first transition state in the aqueous cleavage of the Si-Si bond of SiHF-Si on an edge of a ten-atom cage cut from silicon and capped with H, as on a (100) face (a cluster model of silicon) by HF with H3O⁺, 3 further explicit waters, etchant at 1 mol/L, its parts already together, associative path; at this point: Si-F forms and H transfer by B3LYP-D4/C-PCM → Si–Si distance to the leaving group 2.350 Å, imaginary frequency magnitude 164 cm-1, interatomic distance r(Si-F) for the developing bond 2.152 Å, angle between the forming bond and the leaving-group bond 87 deg